* CuGaW2O8 (space group C2/c, monoclinic), P_O center (next to 1 Cu and 2 W), 1 in 32: HSE06 theoretical widest band gap in the vicinity of the Fermi level 1.319 eV, theoretical gap between the highest occupied and lowest unoccupied levels 1.319 eV, total spin magnetic moment of the cell 1 Bohr magnetons, maximum local spin moment 0.418 Bohr magnetons
* Ta3Sn (space group Pm-3n), Cr substituting for Ta, 1 in 24: r2SCAN a-axis length 5.275 Å, ⟨d_NN⟩ (dopant site, 14-fold coordination) 3.044 Å, per-atom volume change ΔV/V_0 -1.029 %